Computed values

Calculations on Ar trapped at a vacancy of Al in ScAl (Pm-3m, no. 221) (Ar adjacent to 8 Sc and 1 Al) with r2SCAN yield a shortest Ar-Sc distance of 2.65 Å, a shortest Ar-Al distance of 2.94 Å and a distance of Ar from the nearest ideal Al site (a vacated one) of 0.73 Å. Calculations on the reaction Co(CO)3(NO)* → Co(CO)3* + NO* on Al/Co-terminated CoAl(110) precovered with 3.3 C2H5 per nm² (0.91 nm² cell) with harmonic transition-state theory on RPBE//rev-vdW-DF2 (remark: the barrier may be too high, as the path starts above the reactants' lowest state; the program warned about an electronic state; may be too fast, as any rise to the separated fragments isn't counted) yield a log10 of the forward rate constant in s⁻¹ (200 °C) of 6.5, a log10 of the forward rate constant in s⁻¹ (300 °C) of 7.8, a log10 of the forward rate constant in s⁻¹ (400 °C) of 8.6 and a log10 of the reaction probability per collision from the gas (300 °C, if the layer doesn't block it) of -3.0. With r²SCAN ΔSCF on HSE06 geometries, we obtain for an N atom (bonded to 3 Si at 1.74 to 1.80 Å; 1.5 Å from the defect's centre; 4.6 Å into the amorphous Si2N2O from the interface) at an N vacancy (charge +1; 4.6 Å into the amorphous Si2N2O from the interface) in a stack of Si2N2O on (001) silicon (remark: atoms' shifts narrowly missed their lab check; one small model of the interface) a core-level N 1s binding-energy shift (relative to the same atom without the defect) of 1.10 eV. Calculations on the gas-phase oxygen atom transfer reaction CuI + N2O → CuOI + N2 with ωB97X-D3(BJ) yield a Cu-O distance (new bond in the first product) of 1.71 Å, a Cu-O Mayer bond order (new bond in the first product) of 1.22 and a Hirshfeld charge on the Cu in the first product of 0.46 e. With r²SCAN+rVV10, we obtain for one He atom in amorphous SiO_x (x = 1.75) in a supercell of composition Si40O70 (at one cell's bottleneck, in a ring of 8 Si and 8 O atoms, centred 2.39 Å from the nearest atom of the undisturbed glass, closest contact He to O 2.48 Å) (remark: not checked against measurements; the glass is a bond-switching model) a barrier to permeation (highest point of the easiest path through the glass, relative to the free gas) of 0.07 eV, a barrier to diffusion (highest point of the easiest path through the glass, relative to the lowest site) of 0.12 eV and a zero-point correction to the barrier to permeation of 0.03 eV. Calculations on NH3_ads + F_ads → NH2_ads + HF_ads on the NiSi(010) surface (axes b < a < c) terminated by both Ni and Si with harmonic transition-state theory on RPBE//rev-vdW-DF2 yield a log10 of the forward rate constant in s⁻¹ (200 °C, per site at unit coverages) of -0.2, a log10 of the forward rate constant in s⁻¹ (300 °C, per site at unit coverages) of 2.4, a log10 of the forward rate constant in s⁻¹ (400 °C, per site at unit coverages) of 4.3 and a log10 of the backward rate constant in s⁻¹ (300 °C, per site at unit coverages) of 13.1. Calculations on Y at the Σ9 (221)[1-10] symmetric tilt grain boundary in fcc Cu (one solute atom per 0.77 nm²) with r2SCAN (remark: not checked against measurements) yield a free-surface segregation energy from a substitutional site in bulk Cu (negative if bound) (solute left where the cleavage finds it) of -1.63 eV. With LDA, we obtain for Hf0.5Zr0.5O2:(La,H) in the polar Pca2₁ phase, 3.12% cation-site La and 1.56% anion-site H (fully relaxed Zr16Hf15LaO63H supercell, one special quasi-random structure) a mean static permittivity (at fixed strain) of 23.0, a static permittivity along the long axis a (at fixed strain) of 20.2, a static permittivity along b (at fixed strain) of 25.0 and a static permittivity along the polar axis c (at fixed strain) of 23.7. Calculations on the gas-phase oxidative addition Ir(CH2CHCH2)(CO)2 + SiH4 → IrH(CH2CHCH2)(SiH3)(CO)2 with ωB97X-D3(BJ) yield a Hirshfeld charge on the Ir in the first reactant of 0.00 e, a Si-H distance (reacting bond in the second reactant) of 1.48 Å, a Si-H Mayer bond order (reacting bond in the second reactant) of 0.96 and a Hirshfeld charge on the Si in the second reactant of 0.29 e. With r²SCAN ΔSCF on r²SCAN+rVV10 geometries, we obtain for a surface Al atom (bonded to 3 O, and to Cl of the adsorbate; 0.1 Å below the adsorbate-free surface's top heavy atom) beside intact adsorbed TiCl4 on bare amorphous Al2O3 substrate (adsorbed at a surface density of 0.90 × 10¹⁴ per cm²) (remark: its lab check passed, but had no case like this; one small patch, and a learned potential made the glass; its calibration, in a metal, may not carry over; at best metastable, as a reacted form is lower) a core-level Al 2p3/2 binding energy (from the vacuum level of the adsorbate-free surface, calibrated to one measured line) of 80.06 eV. Calculations on a free-standing 2.95 nm thick (10-11) film of Re (P63/mmc, no. 194) (28 atomic planes, top and bottom Re-terminated and truncated 0.35 Å above the next plane, [11-2-3] transport at 300 K) with PBEsol + non-self-consistent spin-orbit coupling on rescaled r²SCAN geometries (remark: not checked against measurements) yield a ballistic conductance per width (Fermi level shifted by -0.2 eV) of 25.2 G₀/nm, a ballistic conductance per width (Fermi level shifted by -0.1 eV) of 21.1 G₀/nm, a ballistic conductance per width (Fermi level shifted by +0.1 eV) of 17.1 G₀/nm and a ballistic conductance per width (Fermi level shifted by +0.2 eV) of 18.4 G₀/nm. With DD-RSH-CAM, we obtain for the point defect Li_Hf in tetragonal HfO2 (remark: this charge state isn't settled) a distance from the Li atom to its nearest neighbour, O (charge +3) of 1.79 Å and a displacement of the Li atom from the lattice site (charge +3) of 0.73 Å. With r²SCAN with HSE06 band edges, we obtain for the point defect B_i in ordered Ga0.75Al0.25P (P-43m, no. 215) (ordered alloy) (remark: a lower state may be missing; a charge may not be stable) a transition level above valence band (+3/+1) of 0.15 eV, a transition level below conduction band (+3/+1) of 2.14 eV, a transition level above valence band (+1/0) of 1.50 eV, a transition level below conduction band (+1/0) of 0.78 eV, a transition level above valence band (0/-1) of 1.58 eV and a transition level below conduction band (0/-1) of 0.70 eV. Calculations on anatase TiO2:Ge (I41/amd) with Ge_Ti on 6.25% of Ti sites, 1.8×10²¹ cm⁻³ (periodically repeated neutral dopants, lattice constants fixed at the undoped r2SCAN values, no SOC) with r2SCAN (remark: not checked against measurements) yield a shift on doping of the lowest level into which the valence band edge splits of -0.064 eV, a spectral weight of the lowest level into which the valence band edge splits of 33 %, a shift on doping of the second-lowest level into which the valence band edge splits of 0.063 eV and a spectral weight of the second-lowest level into which the valence band edge splits of 66 %. Calculations on the reaction GaBr3* → GaBr3(g) at the added Ga atom (originally bonded to 6 F) on GaF3(01-12) with one added GaF3 unit (2.01 nm² cell) with ωB97M-V//r²SCAN+rVV10 (remark: not checked against measurements) yield a desorption energy of the etch product of 2.17 eV. Calculations on the band of the rock of CH3 bonded to Si (mixed with the rock of CH3 bonded to Mo and Si; the higher in wavenumber of 2 such; one mode per cell) at the reacting site after the step SiMe3(NMe2) → SiMe3* + NMe2* on uncovered (110) face of molybdenum (1.1 nm² supercell) with r²SCAN+rVV10 (remark: such values missed their lab check in r2SCAN+rVV10; the product may have lower forms) yield a harmonic wavenumber of 819 cm-1 and a harmonic wavenumber with D in place of H of 655 cm-1. With rev-vdW-DF2, we obtain for Al-terminated NiAl(100) with one Ni atom 1.4 Å below the surface replaced by W a height of W above the clean surface's top atoms of -1.15 Å, a displacement of W from the lattice site of 0.21 Å, a distance from W to the nearest Al of 2.52 Å, a distance from W to the nearest Ni of 2.93 Å, a Bader charge of W of -2.68 e and a largest displacement of a host atom of 0.19 Å. Calculations on the band of the C-C stretch of CH3 bonded to C (2 modes per cell) at the reacting site after the step ZnEt* → Zn* + Et* (earlier: ZnEt2 dissociates at its bond to Et) on uncovered (111) face of iridium (1.0 nm² supercell) with r²SCAN+rVV10 (remark: such values missed their lab check in r2SCAN+rVV10; noisy force constants; the product may have lower forms) yield a harmonic wavenumber (intensity-weighted mean) of 1023 cm-1. Calculations on HfC (Fm-3m, no. 225) (pure shear stress on the (001) plane in the [110] direction) with RPBE (remark: not checked against measurements) yield an engineering shear strain at the peak stress of 24.5 %. Calculations on a F_N-In_Ga pair in wurtzite GaN (P63mc, no. 186) (charge +1, spin 1/2, about Cs symmetry, nucleus: N with 3 Ga at 1.92 to 1.93 Å and 1 In at 2.12 Å, 2.12 Å from the atom with the most spin, mean of 2 alike) with r²SCAN on HSE06 geometries (remark: this charge is never the stable one; in a test radical the isotropic part was over 25% off the all-electron value) yield an isotropic ¹⁴N hyperfine coupling a of 19.4 MHz and an axial ¹⁴N hyperfine coupling b (A∥ = a + 2b) of 3.03 MHz. With r2SCAN, we obtain for a Ga atom (bonded to 5 O; 3.85 Å from the defect) at interstitial H (charge -1; as H on metal; nearest metals Zn at 1.6 Å, Zn at 1.7 Å, Zn at 2.5 Å, Zn at 3.0 Å and Ga at 3.0 Å) in amorphous Ga-Zn oxide (Ga:Zn = 1:5) (remark: such values missed their lab check; a learned potential made the glass; usually not the lowest form at this charge; includes a lasting rearrangement of the glass; the sign means little, as η is near 1) a quadrupole coupling C_Q of ⁷¹Ga of 21.5 MHz and a field-gradient asymmetry η of 0.90. Calculations on LuPdGe (Imm2) (r2SCAN structure, axes a < c < b) with LAK yield a mean Fermi velocity of 5.25 ×10⁵ m/s. Calculations on an O atom (bonded to 2 In and 2 Zn; 4.00 Å from the defect) at an O vacancy (charge 0; the missing O was bonded to 1 In and 2 Zn; nearest metals Zn at 1.7 Å, In at 1.8 Å, Zn at 2.4 Å, In at 3.5 Å and In at 3.5 Å) in amorphous In-Zn-O with In:Zn = 2:1 with LAK on r²SCAN geometries (remark: such values missed their lab check; a learned potential made the glass; includes a lasting rearrangement of the glass) yield a quadrupole coupling C_Q of ¹⁷O of -1.85 MHz. With r2SCAN, we obtain for the point defect Sb_Ga in zinc-blende GaP (F-43m, no. 216) (M_tot = 0 μ_B at q = 0, M_tot = 1 μ_B at q = -1) (remark: other motions may carry the capture; one charge would lose its carrier to a band; from an extrapolated curve; such barriers missed their lab check, and real ones can be far lower) a Marcus capture barrier (hole capture at charge -1) of 2.41 eV. Calculations on an extra Hf atom in amorphous Ni60Nb40 (relaxed from the largest voids, mean over sites) with r2SCAN (remark: not checked against measurements; a learned potential made the glass) yield a solution energy (against bulk Hf) of 0.66 eV and a solution energy at the easiest hop's saddle (against bulk Hf) of 2.52 eV. Calculations on the Zr–N hydrolysis step in wet etching of surface-oxidized zirconium nitride by pure water (ZrF3-NH2 cluster) (hydrolyzed in pure water, 3 more waters included explicitly) with LC-ωPBE-D3(BJ)/SMD//B3LYP-D4 (remark: this method missed its lab check; includes the metal's uptake of water; the metal may hold too few waters) yield a Gibbs energy of the reactant complex relative to the separated reactants (25 °C) of -149.2 kJ/mol, a Gibbs energy of the transition state relative to the separated reactants (Zr-N breaks, 25 °C) of -96.3 kJ/mol and a Gibbs energy of the product complex relative to the separated reactants (25 °C) of -146.4 kJ/mol. Calculations on the band of the rock of CH3 bonded to C (2 modes per cell) at the reacting site before the step Et* → CH2=CH2* + H* (earlier: Et is adsorbed alone) on uncovered (0001) face of ruthenium (1.0 nm² supercell) with PBEsol (remark: such values missed their lab check in r2SCAN+rVV10) yield a harmonic wavenumber (intensity-weighted mean) of 980 cm-1. With RPBE on r²SCAN geometries, we obtain for rhodium diffusion by exchange with a vacancy in ZrN (Fm-3m, no. 225) (substitutional on the Zr site, paired with V_Zr) (remark: the same calculation in r2SCAN missed its lab check) an activation energy of diffusion at a fixed vacancy concentration of 2.38 eV. With r²SCAN-D4/SMD//B3LYP-D4, we obtain for the aqueous cleavage of the Si-H bond of Si(SiH3)F2-H (a cluster model of silicon) by HF with H3O⁺ (3 further explicit waters, etchant at 1 mol/L, its parts already together, associative path) (remark: this method missed its lab check) a Gibbs energy barrier at 25 °C (largest rise from the reactants or any minimum reached first) of 49.6 kJ/mol and a log10 of the Eyring rate per bond in s⁻¹ (25 °C, 1 mol/L of preassociated etchant) of 4.1. Calculations on the reaction W-O + H2S → W-SH + H-O of one molecule with one W-O bond in a-WO3 (for one representative 2.02 Å W–O bond, attacked W coordinated by 5 O, leaving O by 2 W, W–O–W angle 170°) with r²SCAN+rVV10 (remark: not checked against measurements; a learned potential made the glass; other bonds change too; its cells are open ones, with large voids; the search is unsure in glasses with a metal) yield an energy of the molecule beside the bond before it reacts (relative to the free gas and the empty glass) of -0.75 eV. Calculations on C on O's site next to Ti on Zr's site in monoclinic ZrO2 (P21/c) (charge +2, on the O site with 3 Zr at 2.05 to 2.16 Å, atom: Ti with 6 O at 1.95 to 2.34 Å and 1 C at 1.98 Å, part of the defect) with HSE06 ΔSCF on r²SCAN geometries (remark: such values missed their lab check, which had only other elements) yield a core-level Ti 2p binding-energy shift (relative to Ti on Zr's site at charge 0) of -1.53 eV. Calculations on the first transition state for Zr-O bond cleavage by HF with H3O⁺ in the ZrO2 cluster model ZrF3-OZr(OH)3 in water (3 further explicit waters, etchant at 1 mol/L, its parts already together, a path on which the metal first binds the new group; at this point: Zr-F forms and H transfer) with ωB97M-V/SMD//B3LYP-D4 yield a Zr-O Wiberg bond order (bond to the leaving group) of 0.51, an intrinsic atomic orbital charge on the central Zr of 1.91 e, an intrinsic atomic orbital charge on the leaving O of -0.81 e and a Zr-F Wiberg bond order (forming bond) of 0.08.